{"formula": "O interstitial near the amorphous Al2O3/amorphous In3GaZn2O8 interface", "case": "1.4 Å into amorphous Al2O3 from interface 2, bonded to 1 Al + 2 O at charge +2 and to 3 Al + 1 In at charge -2", "xc": "DFT-HSE06", "remark": "one site in one model; a metastable level; this method missed its lab check", "thermodynamic transition level ε(0/-1) relative to the valence band maximum of amorphous In3GaZn2O8 [eV]": 1.66, "separation between the amorphous In3GaZn2O8 conduction-band edge and the 0/-1 trap level, EC − Et [eV]": 0.60, "thermodynamic transition level ε(0/-1) relative to the valence band maximum of amorphous Al2O3 [eV]": 2.11, "separation between the amorphous Al2O3 conduction-band edge and the 0/-1 trap level, EC − Et [eV]": 3.33}